Calculated properties

## Sr4LaAsSe4(130) surface (space group No. 84)
r²SCAN+rVV10 results
E_surf: 0.62 J/m^2

## Sb4Te3Se6 (space group P-3m1), (01-13) surface
r²SCAN+rVV10 results
E_surf: 0.23 J/m^2

## Cu2Si2O5 (space group No. 13)
HSE results
calculated band gap: 4.00 eV

## Ba2PdGe3 (space group No. 191), face: (0 0 1), element: Pd
r²SCAN results
E_surf of the energetically most favourable (001) termination: 0.73 J/m^2
(001) work function for the energetically most favorable termination: 2.91 eV
Pd surface fraction on (001), looking down the surface normal: 13 %

## LiCu2AsS4(100) surface (space group No. 82)
r²SCAN results
E_surf: 0.49 J/m^2

## GdSb12As11Te36 (space group No. 8)
r²SCAN+rVV10 results
bulk modulus: 25 GPa

## LuHf2B6(10-11) surface (space group No. 166)
r²SCAN results
E_surf: 3.15 J/m^2

## 1T-niobium ditelluride (space group No. 164)
r²SCAN+D4 results
remark: the magnetic order is undecided
maximum magnetic moment on an individual atom: 0.23 Bohr magnetons
saturation magnetization: 0.00 T
magnitude of the spin polarization at the Fermi level: 0.00 %
magnetic energy difference ΔE = E_other − EFM (lowest-energy other order): -2 meV per magnetic atom

## BiMgSbO6(110) surface (space group No. 102)
r²SCAN results
ionization potential: 7.66 eV

## silica (SiO2) (space group No. 166), (0001)-oriented surface
r²SCAN results
E_surf: 0.01 J/m^2
measured: SiO2 (phase not stated): mean surface energy = 0.287 J/m² (surface free energy in vacuo)

## Sc2Zr2Tl4C3(0001) surface (space group No. 164)
r²SCAN results
remark: on (0001), next to Tl
r2SCAN activation energy for H2 dissociation from the gas phase: 2.11 eV
E_ads(dissociated H2, adjacent fragments, r2SCAN): 1.47 eV
H2 dissociation TS energy (r2SCAN): 2.11 eV

## NH4GeCl3 (space group No. 33)
HSE results
calculated band gap: 3.90 eV

## La7GaN4 (space group No. 123)
r²SCAN results
modulus of elasticity in shear: 46 GPa
tensile modulus: 116 GPa

## Ti2Al5Ge (space group No. 65)
GGA-PBEsol results
calculated density: 4.08 g/cm³
energy above the convex hull of competing phases: -7 meV atom⁻¹
DOS(EF): 0.28 per eV per atom

## ordered RhCd0.125Zn0.875Sb (space group No. 225)
r²SCAN+rVV10 results
bulk modulus: 107 GPa

## Y2Mg2Si2Te (space group No. 166)
r²SCAN+rVV10 results
modulus of elasticity in shear: 47 GPa
tensile modulus: 113 GPa

## LiBa4SbTe3 (space group P3m1), (11-20) surface
HSE06, as a correction to r²SCAN+rVV10 results
remark: a learned potential puts a cut that couldn't be used 0.14 J/m² lower
HSE06 ionization potential: 3.79 eV
E_vac − E_CBM (HSE06, most stable face): 2.20 eV

## Sc2Co2NiSi (space group Cmcm), (112) surface
RPBE results
remark: on (112), next to Co, Ni and Sc
activation barrier Ea for N2(ads) dissociation calculated with the RPBE functional: 0.92 eV
transition-state energy ETS for dissociative adsorption of N2 with the RPBE functional: -0.03 eV
E_ads(dissociated N2, adjacent fragments, RPBE): -1.67 eV

## Hf6N5 (space group C2/m)
r²SCAN results
bulk modulus: 250 GPa

## YAgF4(001) surface (space group No. 62)
r²SCAN results
ionization potential: 6.06 eV

## TiMo3N4 (space group No. 186)
r²SCAN results
mean atomic volume: 9.9 Å³/atom

## LiCuGa2O4 (space group Pc), (010) surface
r²SCAN results
ionization potential: 4.67 eV

## silver arsenide (Ag3As) (space group No. 59)
r²SCAN results
magnetization M: 0.00 μB per atom

## SrBe2N2 (space group No. 140)
r²SCAN results
calculated density: 3.75 g/cm³
energy above the convex hull of competing phases: -122 meV atom⁻¹
E_coh: 5.02 eV/atom

## Co3Ir (space group No. 13)
r²SCAN results
bulk modulus: 249 GPa

## CsSc4GeS4 (space group No. 166)
r²SCAN results
modulus of elasticity in shear: 44 GPa
tensile modulus: 110 GPa

## Nd2MgGe2 (space group No. 127), face: (0 0 1)
r²SCAN results
weighted surface energy of the Wulff shape: 1.16 J/m^2
surface area fraction of the dominant form on the equilibrium crystal shape: 41 %
equilibrium crystal shape (ECS) flatness: 1
elongation of the Wulff shape: 1.13
particle sphericity from the Wulff construction: 0.95
5 nm particle formation energy: -0.638 eV/atom

## NaReO4 (space group I41/a), (101) surface
band alignment in G0W0 (on r²SCAN's bands) results
remark: about 1.1 eV more on a face of like energy
IP (G0W0, most stable surface): 8.60 eV
G0W0 electron affinity: 2.25 eV

## Sc3MgNi4 (space group R-3m)
r²SCAN results
mean atomic volume: 15.2 Å³/atom

## NaYMgMoO6 (space group Pc), (110) surface
r²SCAN results
E_surf: 1.22 J/m^2

## Al3S4Cl (space group No. 5)
r²SCAN results
modulus of elasticity in shear: 14 GPa
tensile modulus: 33 GPa

## CdInAsS (space group R3m)
G0W0 with spin-orbit coupling results
calculated band gap: 0.91 eV